DFT results

HSE06 hybrid DFT gives ordered In₀.₈Al₀.₂N (#119) a density of 6.456 g/cm³, a mean distance to the nearest neighbour of 2.085 Å, a lattice constant a of 3.430 Å, a lattice constant c of 24.33 Å and a mean distance from the N site to its 4 nearest neighbours of 2.106 Å. TM gives Bi₂GeO₅ (#36) (+1.5% biaxial strain in the (100) plane) a calculated band gap of 2.47 eV. In experiments on Bi2GeO5 (orthorhombic, Cmc21), the optical gap is 3.35 eV (powder, nanostructure, from absorption edge near 370 nm, nanosheet microflowers, UV-vis diffuse reflectance).